At the r²SCAN level, CaBiSe3 (space group C2/m) shows an a-axis length of 14.78 Å, a b-axis lattice constant of 5.619 Å, a c-axis lattice parameter of 8.357 Å, a volumetric mass density of 5.146 g/cm^3, a mean distance to the closest neighbouring atom of 2.723 Å and a β angle of the conventional unit cell of 115.4 °.
At the r²SCAN level, K2CaZnSTe2 (space group Cm) shows a directionally averaged hole effective mass (harmonic mean) of 0.777 mₑ.
According to TASK, AuBiW2O8 (space group I-4) has a m_e* of 1.07 mₑ.
According to r²SCAN, MoPt4 (space group I4/m) (-0.5% biaxial strain in the (001) plane) (remark: without LO-TO splitting) has a highest-frequency Γ mode without LO–TO splitting of 173 cm⁻¹.
According to HSEsol, Al4NAs3 (space group Amm2) has a lowest zone-center optical phonon frequency (negative if imaginary) of 67.94 cm⁻¹.
According to r2SCAN+rVV10, Zn3CdAs8 (zinc cadmium arsenide) (space group P-3m1) (remark: doubtful: it includes the strain energy of another functional's geometry) has a mixing enthalpy with respect to P-3m1 CdAs2 and P-3m1 ZnAs2 of 10.69 meV atom⁻¹.
At the GGA-PBEsol level, Nb2TiSiC4 (space group P3m1) shows a density of states within about 0.2 eV of the Fermi energy of 0.420 states/eV per atom.
According to r2SCAN-L, Ti3SnO8 (titanium tin oxide) (space group P-43m) has a calculated smallest valence-to-conduction band gap at the same k-point of 2.461 eV.
At the vdW-DF2 level, HfTiSe4 (hafnium titanium selenide) (space group P2/m) (remark: without LO-TO splitting) shows a highest-frequency Γ mode without LO–TO splitting of 234 cm⁻¹.
According to SCAN+rVV10, ZnHgTi2O6 (zinc mercury titanium oxide) (space group R3) has an atomic volume of 11.1 Å^3/atom.
At the N12 level, La2CoCuC (lanthanum cobalt copper carbide) (space group P4/mmm) shows an atomic volume of 19.7 Å^3/atom.
At the r²SCAN level, Ba2TiGeO6 (space group Fm-3m) (remark: doubtful) shows a directionally averaged hole effective mass (harmonic mean) of 1.133 mₑ.
At the MACE-MPA-0 (machine-learned potential) level, the Pt-Cu-Al compound Pt2CuAl3 (space group P-3m1) shows an atomic volume of 14.1 Å^3/atom.
According to WC, the Zr-V-In compound Zr2VIn3 (space group R-3m) (on the lattice of Zr2VAl3) has a density of states within about 0.2 eV of the Fermi energy of 0.787 states/eV per atom, a spin polarization near the Fermi level of -3.99 % and a highest spin moment of any atom of 0.620 μ_B.
According to PET-OMat-S (machine-learned potential), Fe2PtPd (space group Cmmm) has a ΔH_f of -0.15 eV per atom.
At the GGA-PBEsol level, HfZrGeN (space group P-6m2) (on the lattice of HfZrSnN) shows an electrical resistivity at 300 K of 25.8 μΩ·cm.